Tl2HgSe4 (space group Pmn21) | r²SCAN+rVV10 | total magnetic moment per atom 0.00 μB/atom